Simulation summary

Compound  System  Method  Remark  Result
pristine Ru(0001)  C atom (in C4H4S; bonded to H, C and S, and to Ru of the surface) of reacted thiophene (rearranged), θ = 0.99 nm⁻²  PBEsol ΔSCF on r2SCAN+rVV10 geometries  not checked against measurements; other products may be lower  core-level C 1s binding-energy shift (relative to C bonded to H, C and S in gaseous thiophene, after adding the adsorbate-free surface's work function) -1.33 eV
loss of F⁻ from ZrF$_3$ on gas-phase electron attachment to leave neutral ZrF$_2$  -  CCSD(T)//ωB97X-D3(BJ)  not checked against measurements; a ground state's spin is unsure  thermochemical threshold energy at 0 K 3.63 eV
CCCC(CF$_2$)O(a) → CCCC(CF)O(a) + F(a) on the Al-terminated (001) face of θ-CuAl$_2$  -  RPBE//rev-vdW-DF2  not checked against measurements; the surface itself rearranges  reaction energy (each species adsorbed separately) -1.46 eV
CH$_3$C(CH$_2$)OH adsorbate on Co(0001)  -  rev-vdW-DF2  -  zero-point energy change on adsorption -0.03 eV; net Bader charge on the adsorbate -0.35 e; work function change on adsorption (one adsorbate per 0.85 nm²) -0.99 eV; highest harmonic wavenumber of the adsorbate 3515 cm-1